DFT results

| formula | symmetry | method | result |
|---|---|---|---|
| MgTe | F-43m | r2SCAN meta-GGA | G<sub>VRH</sub> 13.77 GPa; VRH-averaged elastic modulus E 36.86 GPa; C<sub>11</sub> 48.92 GPa; C<sub>12</sub> 32.40 GPa; C<sub>44</sub> 19.40 GPa; highest zone-center phonon frequency of the computed cell 284.7 cm⁻¹ |
| BiSbSSe<sub>2</sub> | P3m1, trigonal | DFT-LDA | G<sub>VRH</sub> 16.65 GPa; VRH-averaged elastic modulus E 43.74 GPa; C<sub>11</sub> 90.17 GPa; C<sub>12</sub> 30.00 GPa; C<sub>13</sub> 21.70 GPa |
| Ca<sub>4</sub>Sr<sub>3</sub>BaSb<sub>4</sub> | Amm2, orthorhombic | DFT (PBEsol) | G<sub>VRH</sub> 24.23 GPa; VRH-averaged elastic modulus E 58.73 GPa; highest zone-center phonon frequency of the computed cell 227.3 cm⁻¹; SrCaSb–BaCaSb mixing energy (I4/mmm endmembers as reference) 4.249 meV atom⁻¹; Voigt-Reuss-Hill Poisson ratio ν<sub>VRH</sub> 0.212; polycrystalline longitudinal sound velocity 3.945 km s⁻¹ |
| TiGaAl<sub>3</sub>O<sub>8</sub> | Cm, monoclinic | DFT (PBEsol) | G<sub>VRH</sub> 88.52 GPa; VRH-averaged elastic modulus E 227.0 GPa; highest zone-center phonon frequency of the computed cell 858.4 cm⁻¹; Ga<sub>4</sub>TiO<sub>8</sub>–Al<sub>4</sub>TiO<sub>8</sub> mixing energy (C2/m endmembers as reference) 8.591 meV atom⁻¹; Voigt-Reuss-Hill Poisson ratio ν<sub>VRH</sub> 0.282; polycrystalline longitudinal sound velocity 8.571 km s⁻¹ |
| ordered ZnCl<sub>1.5</sub>Br<sub>0.5</sub> | Pmm2, orthorhombic | PET-OMat-S+D3(BJ) (machine-learned potential) | G<sub>VRH</sub> 8.44 GPa; VRH-averaged elastic modulus E 21.82 GPa; Voigt-Reuss-Hill Poisson ratio ν<sub>VRH</sub> 0.292 |
| TlGaCl3F3 | P1 | DFT (PBEsol) | G<sub>VRH</sub> 15.94 GPa; VRH-averaged elastic modulus E 38.59 GPa; highest zone-center phonon frequency of the computed cell 501.4 cm⁻¹; TlGaF<sub>6</sub>–TlGaCl<sub>6</sub> mixing energy (R-3 endmembers as reference) 25.35 meV atom⁻¹; Voigt-Reuss-Hill Poisson ratio ν<sub>VRH</sub> 0.211; polycrystalline longitudinal sound velocity 3.018 km s⁻¹ |
| SrZn2N2 | P-3m1 | DFT (PBEsol) | G<sub>VRH</sub> 82.69 GPa; VRH-averaged elastic modulus E 202.4 GPa; C<sub>11</sub> 226.0 GPa; C<sub>12</sub> 57.03 GPa; C<sub>13</sub> 75.53 GPa |
| ordered AlAs<sub>0.4</sub>P<sub>0.6</sub> | R3m, rhombohedral | PET-OMat-S (machine-learned potential) | G<sub>VRH</sub> 43.69 GPa; VRH-averaged elastic modulus E 109.9 GPa; C<sub>11</sub> 141.5 GPa; C<sub>12</sub> 46.95 GPa; C<sub>13</sub> 37.60 GPa; C<sub>33</sub> 152.5 GPa |
| WCu4Al3 | P4/mmm | PET-OMat-S (machine-learned potential) | G<sub>VRH</sub> 46.59 GPa; VRH-averaged elastic modulus E 125.7 GPa; C<sub>11</sub> 216.1 GPa; C<sub>12</sub> 100.8 GPa; C<sub>13</sub> 129.9 GPa; C<sub>33</sub> 134.1 GPa |
| Al<sub>2</sub>TaHf | P4/mmm, tetragonal | PET-OMat-S (machine-learned potential) | G<sub>VRH</sub> 65.27 GPa; VRH-averaged elastic modulus E 168.1 GPa; C<sub>11</sub> 167.5 GPa; C<sub>12</sub> 125.1 GPa; C<sub>13</sub> 100.8 GPa; C<sub>33</sub> 201.1 GPa |
| Rh<sub>6</sub>TaV | P4/mmm, tetragonal | PET-MAD-S 1.6 (machine-learned potential) | G<sub>VRH</sub> 139.1 GPa; VRH-averaged elastic modulus E 348.7 GPa; C<sub>11</sub> 442.9 GPa; C<sub>12</sub> 100.3 GPa; C<sub>13</sub> 167.0 GPa; C<sub>33</sub> 366.2 GPa |
| BaGeAs | P-6m2 | PET-MAD-S 1.6 (machine-learned potential) | G<sub>VRH</sub> 13.90 GPa; VRH-averaged elastic modulus E 37.77 GPa; C<sub>11</sub> 67.12 GPa; C<sub>12</sub> 57.55 GPa; C<sub>13</sub> 20.63 GPa; C<sub>33</sub> 73.43 GPa |